At the PBEsol level, a single W adatom on one layer of pseudomorphic Rh on Cu(111) (remark: the added element's arrangement is assumed) shows a ΔE for adatom–surface atom exchange of -1.010 eV.